DFT results

When the reaction Fe* + 3 F* + 3 CH4(g) → Fe vacancy + Fe(CH3)3(g) + 3 HF(g) at a top Fe atom (originally bonded to 5 F) on FeF3(01-12) at its fivefold site (1.33 nm² cell) is calculated with r2SCAN+rVV10 (remark: this method missed its lab check on which materials etch), the overall reaction energy per atom removed is 9.48 eV.

When the reaction Cr* + 3 HCOOH(g) → Cr vacancy holding 3 H + Cr(HCOO)3(g) at a top Cr atom (originally bonded to 5 O) on bare Cr2O3(01-12) (1.32 nm² cell) is calculated with ωB97M-V//r2SCAN+rVV10 (remark: r2SCAN+rVV10 missed its lab check on which materials etch; the last uptake includes an O atom's return to its site), the overall reaction energy per atom removed is -1.10 eV.

When the reaction Hf* + 4 F* + NH3(g) → Hf vacancy + HfF3(NH2)(g) + HF(g) at a top Hf atom (originally bonded to 6 F; already out on the surface, 6.3 Å from its lattice site) on F-terminated m-HfO₂(1̄11) (18.3 F nm⁻²) (rebuilt surface, 1.31 nm² simulation cell) is calculated with rev-vdW-DF2//r2SCAN+rVV10 (remark: r2SCAN+rVV10 missed its lab check on which materials etch; the surface has many rebuilt forms, and lower ones may exist; the surface is metastable, as it has a lower form), the overall reaction energy per atom removed is 3.16 eV.

We ran ωB97M-V//r2SCAN+rVV10 on the etch reaction TiO2(s) + 4 CH3COOH(g) → Ti(CH3COO)4(g) + 2 H2O(g) of TiO₂(s) (I41/amd) (remark: only r2SCAN+rVV10 has a lab check's verdict; the last uptake includes an O atom's return to its site) and found that its overall reaction energy per atom removed is 0.56 eV.

We ran ωB97M-V//r2SCAN+rVV10 on the reaction Mg* + 2 Cl* + 2 CH3COOH(g) → Mg vacancy + Mg(CH3COO)2(g) + 2 HCl(g) at a top Mg atom (originally bonded to 5 Cl) on MgCl₂ (101̄4) (periodic surface cell, 1.56 nm² in area) (remark: r2SCAN+rVV10 missed its lab check on which materials etch) and found that its overall reaction energy per atom removed is 2.92 eV.

When the etch reaction Ni(s) + Hhfac(g) → Ni(hfac)(g) + 0.5 H2(g) of bulk nickel (Fm-3m) is calculated with RPBE//r2SCAN+rVV10 (remark: only r2SCAN+rVV10 has a lab check's verdict), the overall reaction energy per atom removed is 1.93 eV.

When the etch reaction ZnCl2(s) + 2 HI(g) → ZnI2(g) + 2 HCl(g) of ZnCl₂(s) (Pna21) is calculated with RPBE//r2SCAN+rVV10 (remark: only r2SCAN+rVV10 has a lab check's verdict), the overall reaction energy per atom removed is -0.08 eV.

When the etch reaction NiF2(s) + PMe3(g) → NiF2(PMe3)(g) of bulk NiF2 (P42/mnm) is calculated with ωB97M-V//r2SCAN+rVV10 (remark: only r2SCAN+rVV10 has a lab check's verdict; a structure isn't fully relaxed; another spin state is close in energy), the overall reaction energy per atom removed is 2.26 eV.

We ran ωB97M-V//r2SCAN+rVV10 on the reaction La* + 3 Cl* + 3 H(Me2amd)(g) → La vacancy + La(Me2amd)3(g) + 3 HCl(g) (Me2amd = N,N'-dimethylacetamidinate) at a top La atom (originally bonded to 8 Cl) on LaCl3(10-10) (1.96 nm² cell) (remark: r2SCAN+rVV10 missed its lab check on which materials etch) and found that its overall reaction energy per atom removed is 6.96 eV.

We ran HSE06-D3(BJ)//r2SCAN+rVV10 on the etch reaction GaF3(s) + NMe3(g) → GaF3(NMe3)(g) of GaF₃(s) (R-3c) (remark: only r2SCAN+rVV10 has a lab check's verdict) and found that its overall reaction energy per atom removed is 0.65 eV.

When the reaction Ga* + 3 iPrOH(g) → Ga vacancy holding 3 H + Ga(OiPr)3(g) at a top Ga atom (originally bonded to 3 O) on bare β-Ga2O3(010) (1.37 nm² cell) is calculated with r2SCAN+rVV10 (remark: this method missed its lab check on which materials etch; the surface is metastable, as it has a lower form), the overall reaction energy per atom removed is -2.10 eV.

We ran r2SCAN+rVV10 on the reaction Zr* + 4 F* + 2 pyridine(g) → Zr vacancy + ZrF4(py)2(g) (py = pyridine) at a top Zr atom (originally bonded to 6 F) on ZrF₄ in the amorphous phase (periodic surface cell, 1.39 nm² in area) (remark: not checked against measurements; one site of one small amorphous model) and found that its overall reaction energy per atom removed is 0.82 eV.

We ran r2SCAN+rVV10 on the reaction Mn* + 2 Cl* + CH3CN(g) → Mn vacancy + MnCl2(CH3CN)(g) at a top Mn atom (originally bonded to 5 Cl) on MnCl₂ (101̄4) (periodic surface cell, 1.58 nm² in area) (remark: not checked against measurements) and found that its overall reaction energy per atom removed is 1.92 eV.

When the etch reaction ZnF2(s) + DME(g) → ZnF2(DME)(g) (DME = 1,2-dimethoxyethane) of ZnF₂(s) (P42/mnm) is calculated with rev-vdW-DF2//r2SCAN+rVV10 (remark: only r2SCAN+rVV10 has a lab check's verdict), the overall reaction energy per atom removed is 1.23 eV.

We ran rev-vdW-DF2//r2SCAN+rVV10 on the reaction Zr* + 4 F* + 3 CH3OH(g) → Zr vacancy + ZrF(OCH3)3(g) + 3 HF(g) at a top Zr atom (originally bonded to 6 F) on (1̄11) face of β-ZrF₄ (periodic surface cell, 1.80 nm² in area) (remark: r2SCAN+rVV10 missed its lab check on which materials etch) and found that its overall reaction energy per atom removed is 3.29 eV.

When the reaction Sr* + 2 F* + 2 HCOOH(g) → Sr vacancy + Sr(HCOO)2(g) + 2 HF(g) at a top Sr atom (originally bonded to 7 F) on SrF₂ (111) (periodic surface cell, 1.29 nm² in area) is calculated with HSE06-D3(BJ)//r2SCAN+rVV10 (remark: r2SCAN+rVV10 missed its lab check on which materials etch), the overall reaction energy per atom removed is 5.81 eV.